Simulation summary

[DFT-HSE06] RhAgIr6 in P4/mmm (remark: without LO-TO splitting): highest-frequency Γ mode without LO–TO splitting = 229 1/cm
[EAM (force field)] TaTiPtAl3 in P-3m1, P-3m1 order with 25% unlike pairs (remark: doubtful: it relaxed to a cell whose proportions differ from the given one's by over 8%): atomic volume = 16.8 Å3/atom
[DFT-PBEsol] LuAgSi in P-62m, [1-100]–[11-20] shear strain: +2.25%: electronic DOS in a window of about ±0.2 eV centered on the Fermi energy = 0.153 states/eV per atom, E_strain = 1.848 meV atom⁻¹, shear stress = 1.428 GPa
[DFT-r2SCAN] MnCo2InN in P4/mmm, -1.6% [001] uniaxial strain: magnetic moment per atom = 1.05 μB/atom